Calculated properties

With SevenNet-0 (machine-learned potential), we obtain for Pb2BiTaO6 (Amm2) (+0.8% biaxial strain in the (001) plane) an energy relative to the unstrained cell of 0.758 meV/atom and a mean in-plane stress, positive in tension of 0.852 GPa.

Calculations on monoclinic Li₂SO₄ (-1% strain applied along the [010] axis) with PBE yield an energy relative to the unstrained cell of 0.301 meV/atom and a uniaxial stress, positive in tension of -0.565 GPa.

With PBEsol, we obtain for PbSnF4 (C2221) (-1% biaxial strain in the (010) plane) an energy relative to the unstrained cell of 1.220 meV/atom and a mean in-plane stress, positive in tension of -0.983 GPa.

With GFN1-xTB (tight binding), we obtain for AlIn₃N₄ (C2/m) (-1% strain applied along the [010] axis) an energy relative to the unstrained cell of 0.703 meV/atom and a uniaxial stress, positive in tension of -1.681 GPa.

With MACE-MPA-0 (machine-learned potential), we obtain for PbSi7C8 (P3m1) (-3% uniaxial strain along [0001]) an energy relative to the unstrained cell of 13.55 meV/atom and a uniaxial stress, positive in tension of -12.56 GPa.

Calculations on BiCsF₆ (R-3) ((0001) biaxial strain, ε = -0.5%) with PBE yield an energy relative to the unstrained cell of 0.357 meV/atom and a mean in-plane stress, positive in tension of -0.137 GPa.

Calculations on SiO₂ (C2) (-3% uniaxial deformation along [010], cell otherwise fixed) with optB88-vdW yield an energy relative to the unstrained cell of 4.528 meV/atom and a uniaxial stress, positive in tension of -2.749 GPa.

With MACE-MPA-0+D3(BJ) (machine-learned potential), we obtain for Ru₂LaKO₆ (Amm2) ((001) biaxial strain, ε = +4.5%) an energy relative to the unstrained cell of 40.12 meV/atom and a mean in-plane stress, positive in tension of 11.50 GPa.

With optB88-vdW, we obtain for Ti₂SrBaO₆ (P4mm) ((001) biaxial strain, ε = +3%) an energy relative to the unstrained cell of 20.22 meV/atom and a mean in-plane stress, positive in tension of 8.254 GPa.

Calculations on InGa3As2Sb2 (P3m1) (+0.8% biaxial strain in the (0001) plane) with PBE yield an energy relative to the unstrained cell of 1.184 meV/atom and a mean in-plane stress, positive in tension of 0.823 GPa.

With SevenNet-0+D3(BJ) (machine-learned potential), we obtain for W4Se5Te3 (P3m1) (-1% uniaxial strain along [1-100]) an energy relative to the unstrained cell of 0.523 meV/atom and a uniaxial stress, positive in tension of -0.773 GPa.

Calculations on TiPbO₃ (Amm2) ((001) biaxial strain, ε = -0.75%) with SevenNet-l3i5 (machine-learned potential) yield an energy relative to the unstrained cell of 1.276 meV/atom and a mean in-plane stress, positive in tension of -2.097 GPa.

Calculations on Ruddlesden-Popper Sr2ZrO4 (I4/mmm) (+0.5% uniaxial strain along [110]) with rigid-ion Morse (force field) yield an energy relative to the unstrained cell of 0.181 meV/atom and a uniaxial stress, positive in tension of 0.739 GPa.

With PET-MAD-S 1.6 (machine-learned potential), we obtain for BiCs (P2₁/c) (under +2.25% shear between [001] and [010]) an energy relative to the unstrained cell of 0.522 meV/atom and a shear stress of 0.149 GPa.

Calculations on RuTiSr₂O₆ (I4/m) ((100) biaxial strain, ε = +0.5%) with MACE-MPA-0 (machine-learned potential) yield an energy relative to the unstrained cell of 0.489 meV/atom and a mean in-plane stress, positive in tension of 1.257 GPa.

Calculations on ScBi2FeO6 (R3) (+2% biaxial strain in the (0001) plane) with SevenNet-0 (machine-learned potential) yield an energy relative to the unstrained cell of 7.458 meV/atom and a mean in-plane stress, positive in tension of 4.369 GPa.

Calculations on Sn₃HfS₈ (P2/m) ((001) biaxial strain, ε = +1%) with PET-OMAD-S+D3(BJ) (machine-learned potential) yield an energy relative to the unstrained cell of 1.878 meV/atom and a mean in-plane stress, positive in tension of 1.426 GPa.

With LDA, we obtain for stannite SnZnCu₂S₄ (-1.6% strain applied along the [001] axis) an energy relative to the unstrained cell of 0.892 meV/atom and a uniaxial stress, positive in tension of -0.929 GPa.

With MACE-MPA-0 (machine-learned potential), we obtain for Ge3Si3N8 (Cc) (+0.75% biaxial strain in the (001) plane) an energy relative to the unstrained cell of 1.500 meV/atom and a mean in-plane stress, positive in tension of 2.718 GPa.

With r2SCAN+rVV10, we obtain for O1-NiO2 (P-3m1) (+1.5% biaxial strain in the (0001) plane, other dimensions held) an energy relative to the unstrained cell of 6.524 meV/atom and a mean in-plane stress, positive in tension of 7.026 GPa.

Calculations on SiSn (Pmma) ((100) biaxial strain, ε = -2.4%) with PBEsol yield an energy relative to the unstrained cell of 13.63 meV/atom and a mean in-plane stress, positive in tension of -3.289 GPa.

With PET-OMat-S (machine-learned potential), we obtain for FeNiLuO₄ (R3m) ((0001) biaxial strain, ε = +2.4%) an energy relative to the unstrained cell of 10.07 meV/atom and a mean in-plane stress, positive in tension of 5.223 GPa.

With PET-MAD-S 1.6 (machine-learned potential), we obtain for Sn₂GeSiO₈ (P2/m) (+2.25% biaxial (001) strain at constant perpendicular cell length) an energy relative to the unstrained cell of 17.45 meV/atom and a mean in-plane stress, positive in tension of 11.51 GPa.

With PBE, we obtain for Ti₂ZrHfO₈ (I-4) ((001) biaxial strain, ε = +0.5%) an energy relative to the unstrained cell of 0.645 meV/atom and a mean in-plane stress, positive in tension of 2.188 GPa.

With PET-OMat-S (machine-learned potential), we obtain for Nb₂TaCN₂ (C2) ((100) biaxial strain, ε = +3.6%) an energy relative to the unstrained cell of 48.09 meV/atom and a mean in-plane stress, positive in tension of 18.41 GPa.

With PET-OMAD-S (machine-learned potential), we obtain for InScN₂ (R-3m) (+2% biaxial (0001) strain at constant perpendicular cell length) an energy relative to the unstrained cell of 12.95 meV/atom and a mean in-plane stress, positive in tension of 8.518 GPa.

With PBE, we obtain for GeSi₄C₄Sn (R3m) ((0001) biaxial strain, ε = +1.6%) (remark: doubtful) an energy relative to the unstrained cell of 6.717 meV/atom.

With EAM (force field), we obtain for Fe3Co5 (Pmm2) (-0.75% uniaxial strain along [001]) an energy relative to the unstrained cell of 0.344 meV/atom and a uniaxial stress, positive in tension of -1.227 GPa.

Calculations on AlInSc₂O₆ (R3) ((0001) biaxial strain, ε = -2%) with r2SCAN yield an energy relative to the unstrained cell of 12.09 meV/atom and a mean in-plane stress, positive in tension of -8.705 GPa.

With SevenNet-0 (machine-learned potential), we obtain for CrCdSe₂ (R3m) (+2% strain applied along the [11-20] axis) an energy relative to the unstrained cell of 0.677 meV/atom and a uniaxial stress, positive in tension of 0.390 GPa.

Calculations on Cd₂STe (P3m1) (-1% strain applied along the [11-20] axis) with PBE+D3 yield an energy relative to the unstrained cell of 0.315 meV/atom and a uniaxial stress, positive in tension of -0.354 GPa.

With PET-OMat-S (machine-learned potential), we obtain for Tl₃AsSe₃ (R3m) (under +1.5% shear between [1-100] and [11-20]) an energy relative to the unstrained cell of 0.089 meV/atom and a shear stress of 0.062 GPa.